| Crystal | System | Theory | Remark | Result |
|---|---|---|---|---|
| a free-standing (001) film of 6 cation layers cut from monoclinic (P21/c) ZrO2 | bare | HSE06 on r2SCAN+rVV10 geometries | not checked against measurements; the k-mesh can miss a band edge | ionisation energy (mean of both faces) 8.03 eV; electron affinity (mean of both faces) 3.00 eV; calculated band gap (counting any surface states) 5.03 eV |
| unsupported (111) nanosheet comprising 5 cationic layers of m-HfO2 (P21/c) | H2O adsorbed on both faces, 3 per 49 Å² on each | one-shot HSE06 on r2SCAN+rVV10 orbitals and geometries | not checked against measurements; sensitive to the arrangement of H; the k-mesh can miss a band edge | ionisation energy (mean of both faces) 7.43 eV; electron affinity (mean of both faces) 1.50 eV; calculated band gap (counting any surface states) 5.92 eV |
| free-standing (001) slab of polar orthorhombic (Pca21) Hf0.5Zr0.5O2 with 6 cation layers | polar c axis, alternating Hf and Zr planes, 1×2 supercell, 1 OH⁻ adsorbed on the positive surface and 1 H⁺ on the negative surface per 53 Å² cell | HSE06 on r2SCAN+rVV10 geometries | not checked against measurements; sensitive to the arrangement of H; the k-mesh can miss a band edge | ionisation energy (polarization's positive face) 8.75 eV; ionisation energy (polarization's negative face) 7.66 eV; electron affinity (polarization's positive face) 3.64 eV; electron affinity (polarization's negative face) 2.54 eV; calculated band gap (counting any surface states) 5.12 eV |
| unsupported (01-12) slab of corundum-type α-Al2O3 (space group R-3c) containing 6 cation layers | Miller indices referred to a 4.8 × 4.8 × 13.0 Å cell, clean surface | one-shot HSE06 on r2SCAN+rVV10 orbitals and geometries | this method missed its lab check; the k-mesh can miss a band edge | ionisation energy (from the bulk band edge, mean of both faces) 8.04 eV |
| unsupported (101) slab of rutile SnO2 (space group P42/mnm) containing 6 cation layers | NH substituted for O on both faces, 1 per face per 27 Å² cell | r2SCAN+rVV10 | the same calculation in HSE06 missed its lab check; sensitive to the arrangement of H; the k-mesh can miss a band edge | ionisation energy (from the bulk band edge, mean of both faces) 6.80 eV |
| 5-cation-layer free-standing (110) slab of α-PbO2-structured TiO2 (Pbcn) | Miller indices referred to a 4.5 × 5.5 × 4.9 Å cell, clean surface | one-shot HSE06 on r2SCAN+rVV10 orbitals and geometries | not checked against measurements; the k-mesh can miss a band edge | ionisation energy (mean of both faces) 8.20 eV |